First-principles data

compound	space group	case	functional	remark	result
baddeleyite-type hafnium oxide	-	complex formed by a Sn dopant on a Hf site and a W dopant on a Hf site, charge-state-specific ground-state geometry	DFT (r2SCAN)	the supercell may bias an open shell's anisotropy; not checked against measurements	lowest principal value of the defect elastic dipole, q = +1, Fermi energy at the valence-band maximum (expansion positive) -11.3 eV; P_2 (principal elastic dipole components ordered P_1 ≤ P_2 ≤ P_3, positive = expansive), q = +1, E_F = E_VBM -4.5 eV; P_1 in the +1 charge state for E_F = E_v (elastic dipole principal values ordered P_1 ≥ P_2 ≥ P_3, positive for dilatation of the crystal) -0.1 eV
4H-silicon carbide	-	complex formed by a Mg dopant on a Si site and a Mg dopant on a Si site, charge-state-specific ground-state geometry	hybrid DFT (HSE06)	the spin is unsure; not checked against measurements	lowest principal value of the defect elastic dipole, q = -1, Fermi energy at the valence-band maximum (expansion positive) 18.0 eV; P_2 (principal elastic dipole components ordered P_1 ≤ P_2 ≤ P_3, positive = expansive), q = -1, E_F = E_VBM 21.7 eV; P_1 in the -1 charge state for E_F = E_v (elastic dipole principal values ordered P_1 ≥ P_2 ≥ P_3, positive for dilatation of the crystal) 26.8 eV
zircon-type hafnium silicate	-	complex formed by an Al dopant on a Si site and a B dopant on a Si site, charge-state-specific ground-state geometry	DD-r2SCAN	the supercell may bias an open shell's anisotropy; not checked against measurements	lowest principal value of the defect elastic dipole, q = -1, Fermi energy at the valence-band maximum (expansion positive) -4.3 eV; P_2 (principal elastic dipole components ordered P_1 ≤ P_2 ≤ P_3, positive = expansive), q = -1, E_F = E_VBM -0.8 eV; P_1 in the -1 charge state for E_F = E_v (elastic dipole principal values ordered P_1 ≥ P_2 ≥ P_3, positive for dilatation of the crystal) 3.4 eV
diamond cubic Si	Fd-3m	Se on Si's site next to interstitial Ni, in its lowest form at each charge	hybrid DFT (HSE06)	-	lowest principal value of the defect elastic dipole, q = +2, Fermi energy at the valence-band maximum (expansion positive) 5.3 eV; P_2 (principal elastic dipole components ordered P_1 ≤ P_2 ≤ P_3, positive = expansive), q = +2, E_F = E_VBM 5.9 eV; P_1 in the +2 charge state for E_F = E_v (elastic dipole principal values ordered P_1 ≥ P_2 ≥ P_3, positive for dilatation of the crystal) 8.7 eV
α-alumina	-	complex formed by a C dopant on an O site and a Ge dopant on an Al site, charge-state-specific ground-state geometry	hybrid DFT (HSE06)	the supercell may bias an open shell's anisotropy; not checked against measurements	lowest principal value of the defect elastic dipole, q = +1, Fermi energy at the valence-band maximum (expansion positive) 5.8 eV; P_2 (principal elastic dipole components ordered P_1 ≤ P_2 ≤ P_3, positive = expansive), q = +1, E_F = E_VBM 8.1 eV; P_1 in the +1 charge state for E_F = E_v (elastic dipole principal values ordered P_1 ≥ P_2 ≥ P_3, positive for dilatation of the crystal) 18.2 eV
low quartz (silica)	-	complex formed by a Ge dopant on a Si site and a F interstitial defect, charge-state-specific ground-state geometry	hybrid DFT (HSE06)	not checked against measurements	lowest principal value of the defect elastic dipole, q = -1, Fermi energy at the valence-band maximum (expansion positive) 1.2 eV; P_2 (principal elastic dipole components ordered P_1 ≤ P_2 ≤ P_3, positive = expansive), q = -1, E_F = E_VBM 5.5 eV; P_1 in the -1 charge state for E_F = E_v (elastic dipole principal values ordered P_1 ≥ P_2 ≥ P_3, positive for dilatation of the crystal) 8.6 eV
GaN (gallium nitride)	-	complex formed by a Mn dopant on a Ga site and interstitial N, charge-state-specific ground-state geometry	DD-r2SCAN	not checked against measurements	algebraically smallest eigenvalue of P_ij, the elastic dipole tensor, in the 0 charge state (positive if the crystal expands) 12.0 eV; intermediate eigenvalue of the elastic dipole tensor in charge state 0 (positive for lattice expansion) 12.4 eV; largest principal value of the elastic dipole tensor in charge state 0 (positive for lattice expansion) 23.3 eV
AlN (aluminum nitride)	-	complex formed by a S dopant on a N site and a Zn dopant on an Al site, charge-state-specific ground-state geometry	DFT (r2SCAN)	not checked against measurements	lowest principal value of the defect elastic dipole, q = +1, Fermi energy at the valence-band maximum (expansion positive) 17.4 eV; P_2 (principal elastic dipole components ordered P_1 ≤ P_2 ≤ P_3, positive = expansive), q = +1, E_F = E_VBM 19.4 eV; P_1 in the +1 charge state for E_F = E_v (elastic dipole principal values ordered P_1 ≥ P_2 ≥ P_3, positive for dilatation of the crystal) 20.8 eV